DFT results

Within PET-MAD-S 1.6+D3(BJ) (machine-learned potential), monoclinic Sn4Se3S5 (Cm) (+0.75% biaxial strain in the (001) plane) is found to have an E_strain of 1.263 meV per atom and a ⟨σ_∥⟩ (tension positive) of 1.101 GPa. TiMoN2 (P-6) (+1.6% biaxial strain in the (0001) plane) was studied in PET-OMat-S (machine-learned potential), where its E_strain equals 9.391 meV per atom and its ⟨σ_∥⟩ (tension positive) equals 8.562 GPa. Within LDA, trigonal SiGe (P3m1) (+1.5% shear strain between [1-100] and [0001]) is found to have an E_strain of 0.709 meV per atom and a shearing stress (τ) of 0.725 GPa. Within MACE-MPA-0 (machine-learned potential), tetragonal GeSiO4 (I-4) (-2% uniaxial strain along [100]) is found to have an E_strain of 1.124 meV per atom and an axial stress under uniaxial loading (tensile positive) of -1.079 GPa. Within PBE, cubic BaTiO3 (Pm-3m) (+2% biaxial strain in the (001) plane) is found to have an E_strain of 9.188 meV per atom and a ⟨σ_∥⟩ (tension positive) of 5.596 GPa. A two-dimensional crystal of WMoSe3Te (+1.5% uniaxial strain in its plane, at right angles to a shortest lattice vector, other dimensions held) was studied in PET-OMAD-S+D3(BJ) (machine-learned potential), where its E_strain equals 2.400 meV per atom and its uniaxial stress (tension positive) equals 1.632 N/m. Within PET-MAD-S 1.6 (machine-learned potential), orthorhombic molybdenum diphosphide (Cmc2_1) (+3% shear strain between [100] and [010]) is found to have an E_strain of 4.347 meV per atom and a shearing stress (τ) of 3.129 GPa. Within MEAM (force field), orthorhombic MnFeCo2 (Imm2) (-2.4% biaxial strain in the (001) plane) is found to have an E_strain of 15.79 meV per atom and a ⟨σ_∥⟩ (tension positive) of -9.656 GPa. gamma-gallium selenide (R3m) (+2% biaxial strain in the (0001) plane, other dimensions held) was studied in PBE+D3(BJ), where its E_strain equals 6.296 meV per atom and its ⟨σ_∥⟩ (tension positive) equals 2.159 GPa. Within PET-OMat-S (machine-learned potential), orthorhombic Ag3CuIn4 (Pmm2) (+1.5% biaxial strain in the (001) plane) is found to have an E_strain of 2.131 meV per atom and a ⟨σ_∥⟩ (tension positive) of 1.058 GPa. Within PBEsol, tetragonal YSc2InN4 (P4mm) (-1.5% biaxial strain in the (001) plane) is found to have an E_strain of 6.202 meV per atom and a ⟨σ_∥⟩ (tension positive) of -5.346 GPa. tetragonal AuSn2 (I4/mmm) (-3.6% biaxial strain in the (001) plane, other dimensions held) was studied in PET-MAD-S 1.6 (machine-learned potential), where its E_strain equals 22.72 meV per atom and its ⟨σ_∥⟩ (tension positive) equals -4.848 GPa.